{"compound": "hexagonal Al3Cu2Eu", "space_group": "No. 191", "method": "r2SCAN meta-GGA", "formation energy [eV per atom]": -0.42}
{"compound": "rocksalt thallium(I) chloride", "system": "(110)-plane biaxial strain: +2%", "method": "HSE06 hybrid DFT", "calculated smallest direct gap [eV]": 3.379, "energy relative to the unstrained cell [meV/atom]": 1.988, "mean in-plane stress, positive in tension [GPa]": 0.509, "experiment": "unstrained TlCl (Pm-3m): smallest direct gap = 3.42 eV"}
{"compound": "rhombohedral SnIn2AgAu2", "space_group": "No. 160", "system": "(0001)-plane biaxial strain: -3.6%", "method": "DFT (PBEsol)", "remark": "doubtful", "energy relative to the unstrained cell [meV/atom]": 14.94}
{"compound": "wurtzite indium(III) antimonide", "method": "HSE06 hybrid DFT", "calculated band gap [eV]": 0.33, "experiment": "InSb (F-43m): band gap = 0.17 eV (298 K)"}
{"compound": "NaIF", "space_group": "I4/mmm", "method": "HSE06 hybrid DFT", "calculated smallest direct gap [eV]": 1.571, "hole mass (harmonic mean over directions) [m_e]": 0.782}
{"compound": "WMn2Ge", "space_group": "P4/mmm", "system": "+1.5% biaxial strain in the (001) plane", "method": "r2SCAN meta-GGA", "lattice constant a [Å]": 3.020, "lattice constant c [Å]": 5.617, "density [g/cm³]": 11.87, "mean distance to the nearest neighbour [Å]": 2.551, "shortest distance from Mn to its first shell of neighbours [Å]": 2.546, "longest distance from Mn to its first shell of neighbours [Å]": 3.020}
{"compound": "hexagonal SiO2 (silicon dioxide)", "space_group": "No. 182", "system": "-2.4% strain applied along the [0001] axis", "method": "HSE06 hybrid DFT", "mean electron effective mass [electron masses]": 0.58, "experiment": "SiO2 (amorphous): electron mass = 0.5 m_e (film, tunnelling effective mass, thermally grown thin oxide, Fowler-Nordheim tunnelling)"}
{"compound": "HfZr3STe7", "space_group": "P3m1", "system": "+1.6% biaxial strain in the (0001) plane", "method": "r2SCAN+D3(BJ)", "lattice constant a [Å]": 4.000, "lattice constant c [Å]": 26.37, "density [g/cm³]": 6.259, "mean distance to the nearest neighbour [Å]": 2.852, "shortest distance from Hf to its first shell of neighbours [Å]": 2.884, "longest distance from Hf to its first shell of neighbours [Å]": 2.885}